HISS gives interstitial O near the interface of amorphous HfO2 on amorphous In2O3 (5.0 Å into the amorphous In2O3 from interface 2, bonded to 2 In + 1 O at charge +2, bonded to 3 In at charge -2) (remark: one site in one model; a metastable level in HSE06; includes a wider rearrangement of the stack; the defect moves or rebonds away from this site; not converged with the cell's size; its depth differs with its charge; the same calculation in HSE06 missed its lab check) an E(+1/0) − EV, with EV of amorphous In2O3 of 1.09 eV.